Ga3Te2Se, sheet, in-plane εxx = εyy = +1.5% | GGA-PBE | elastic strain energy 2.632 meV per atom | mean in-plane 2D stress (positive = tensile) 0.792 N/m
monoclinic Mo7Ti (C2/m, monoclinic), uniaxial strain ∥ [001]: -3% | DFT-LDA (remark: doubtful) | elastic strain energy 12.46 meV per atom
β-sodium disulfide (P6_3/mmc, hexagonal), (0001) in-plane biaxial strain of +2% | r²SCAN | elastic strain energy 3.765 meV per atom | ⟨σ∥⟩ (tension positive) 1.452 GPa
wurtzite mercury telluride, (11-20) in-plane biaxial strain of +2.4% | r²SCAN | elastic strain energy 6.986 meV per atom | ⟨σ∥⟩ (tension positive) 1.454 GPa
Zn4ZrSb2As2 (P4/mmm), +3% biaxial strain in the (001) plane, other dimensions held | GGA-PBEsol (remark: doubtful) | elastic strain energy 16.59 meV per atom
zirconium disulfide, sheet, uniaxial Δa/a0 = -0.75%, with a the shortest lattice vector | WC | elastic strain energy 0.524 meV per atom | uniaxial stress as force per unit width (positive for tension) -0.593 N/m
hexagonal ordered Ta0.5Nb0.5C (P-6m2, hexagonal), +1.5% [11-20]/[1-100] shear strain | PET-OMat-S (machine-learned potential) | elastic strain energy 0.939 meV per atom | shear stress τ 1.847 GPa
monoclinic KO3Cl (P2_1/m, monoclinic), +1.5% [100]/[010] shear strain | GGA-PBEsol | elastic strain energy 0.186 meV per atom | shear stress τ 0.230 GPa